Calculated properties

compound  system  method  remark  reaction energy from the separated reactants to the adsorbed products [eV]  reaction energy to the fully separated products, referenced to the separated reactants [eV]
methylated a-SiO2 (SiOCH model) with 2.8 Si-CH3 and 1.4 OH per nm²  reaction O-[C3H9Si]* + SiH2(NEt2)2 → O-SiH2(NEt2)* + [C3H9Si]NEt2 (SiH2(NEt2)2 = bis(diethylamino)silane) at a full inhibitor layer of (dimethylamino)trimethylsilane (bound by SiMe3(NMe2) + H* → SiC3H9* + C2H7N; 0.7 per nm²), 1.45 nm² cell  optB88-vdW//r²SCAN+rVV10  not checked against measurements; one patch of a glass that a learned potential made; the slab may have a lower form  -0.81  0.05